DFT results

| Compound | Symmetry | System | Theory | Result |
|---|---|---|---|---|
| TiVN | P4/nmm | - | r²SCAN | density of states within about 0.4 eV of the Fermi energy 0.466 states/eV per atom |
| 2H-tungsten ditelluride | P6_3/mmc | Pt-for-W substitution, on 1 of 8 sublattice sites | r2SCAN+rVV10 | substitution energy E_sub 1.2 eV |